DFT results

At the PBEsol level, the Mn_Ni defect in monoclinic BNiRh2Y (P2/m) (1/6 substitution) shows an electronic density of states near the Fermi level (within about 0.4 eV) of 0.250 states/eV per atom, a spin polarisation near the Fermi level of -34.21 %, a total magnetization of the cell of 2.811 μB and a largest on-site spin moment of 2.313 μB.

According to HSEsol, Sc2SbS (R3m) has an electronic density of states near the Fermi level (within about 0.4 eV) of 0.463 states/eV per atom.

According to vdW-DF2, the Zn_Ir defect in cubic IrNb3 (Pm-3n) (1/8 substitution) has an electronic density of states near the Fermi level (within about 0.4 eV) of 0.853 states/eV per atom.

At the vdW-DF3-opt1 level, tetragonal Ag2CuY3 (P4/mmm) (remark: doubtful) shows an electronic density of states near the Fermi level (within about 0.4 eV) of 0.780 states/eV per atom.

According to PBEsol, an isolated sheet of Hf2Se10Ti2V has an electronic density of states near the Fermi level (within about 0.4 eV) of 0.358 states/eV per atom, a spin polarisation near the Fermi level of 34.48 % and a largest on-site spin moment of 1.026 μB.

At the PBEsol level, the Zn_Mg^× defect (next to 8 Mg and 2 Zn) in triclinic BaMg11Zn (P-1) (26-atom host supercell) shows an electronic density of states near the Fermi level (within about 0.4 eV) of 0.461 states/eV per atom.

At the HSE06 level, the Ge_Ga defect (site 1 of 3) in orthorhombic Ga3La4Sn (Pmm2) (1/12 substitution) shows an electronic density of states near the Fermi level (within about 0.4 eV) of 0.696 states/eV per atom.

According to rVV10, the Y_Hf defect in monoclinic ordered Hf0.5Zr0.25Ti0.25Se2 (P2/m) (1/6 substitution) has an electronic density of states near the Fermi level (within about 0.4 eV) of 0.195 states/eV per atom.

At the mBEEF level, triclinic C6Ta3Ti2V (P-1) shows an electronic density of states near the Fermi level (within about 0.4 eV) of 0.347 states/eV per atom.

At the optPBE-vdW level, a neutral Ba vacancy in BaCu2P2 (P4/nmm) (30-atom cell) shows an electronic density of states near the Fermi level (within about 0.4 eV) of 0.431 states/eV per atom.

According to PBEsol, the V_Au^× defect in orthorhombic Al4AuBa2Pd (Amm2) (32-atom host supercell) has an electronic density of states near the Fermi level (within about 0.4 eV) of 0.536 states/eV per atom.

At the HSEsol level, the P_Te defect in trigonal BiPd2Te3 (P-3m1) (1/18 substitution) shows an electronic density of states near the Fermi level (within about 0.4 eV) of 0.381 states/eV per atom.